r²SCAN run on GeSi11 (space group R3), Sn substituting for Ge, 1 in 4 finished: substitutional energy = 0.55 eV
PBEsol run on tetragonal EuRu2P2 (space group I4/mmm), copper incorporated on the ruthenium sublattice, 1-in-10 replacement finished: substitutional energy = 1.65 eV